Calculated properties

Ru₃Al₂B₂(100) surface (Cmmm, no. 65), film 4.5 angstroms in thickness | HSE06 hybrid DFT (remark: doubtful: it includes the strain energy of another functional's geometry) | surface energy 3.09 J m-2
VSiSb(100) surface (P4/nmm, no. 129), film 8.8 angstroms in thickness | DFT-LDA (remark: doubtful: it includes the strain energy of another functional's geometry) | surface energy 1.94 J m-2
Ni8Al (I4/mmm), (001) surface, 3.5 Å film | r2SCAN meta-GGA (remark: doubtful: it includes the strain energy of another functional's geometry) | surface energy 2.45 J m-2
Rb₂NaP(10-10) surface (P6₃/mmc, no. 194), film 9.1 angstroms in thickness | PET-OMAD-S (machine-learned potential) | surface energy 0.33 J m-2
LaRh₆In₅(010) surface (Cmmm, no. 65), film 13.6 angstroms in thickness | r2SCAN meta-GGA | surface energy 1.35 J m-2
Pd₃AuZn₄(110) surface (P4/mmm, no. 123), film 6.1 angstroms in thickness | PET-OMat-S (machine-learned potential) | surface energy 1.07 J m-2
Ag3SF2 (Immm), (010) surface, 9.8 Å film | PET-MAD-S 1.6 (machine-learned potential) | surface energy 0.43 J m-2
ordered Mg₀.₅Zn₀.₅Se(110) surface (Pna2₁, no. 33), film 10.7 angstroms in thickness | r2SCAN+rVV10 | surface energy 0.73 J m-2
Au₄Ag(110) surface (C2/m, no. 12), film 6.9 angstroms in thickness | DFT (PBEsol) | surface energy 1.30 J m-2
rammelsbergite (NiAs2) (Pnnm), (100) surface, 4.7 Å film | r2SCAN+rVV10 (remark: doubtful: it includes the strain energy of another functional's geometry) | surface energy 1.66 J m-2
Mg₅Hf₃(110) surface (P4/mmm, no. 123), film 11.0 angstroms in thickness | r2SCAN meta-GGA | surface energy 1.25 J m-2
TiIrZn₂(001) surface (P2₁/m, no. 11), film 10.0 angstroms in thickness | PET-MAD-S 1.6 (machine-learned potential) | surface energy 1.44 J m-2